Calculated properties

Formula; Symmetry; System; Theory; Remark; Result
TiN; Fm-3m; in tension along [210], other stresses relaxed; DFT-PBEsol; "the same calculation in r2SCAN missed its lab check; in r2SCAN an instability sets in before the peak"; ideal tensile strength (first peak of the true stress) 39.3 GPa
perfect crystal of bcc Mo; -; pulled normal to (112) at 0 K with the lateral lattice held and no shear, in its smallest cell, which allows no slip; RPBE; not checked against measurements; ideal tensile strength (the highest normal stress) 39.7 GPa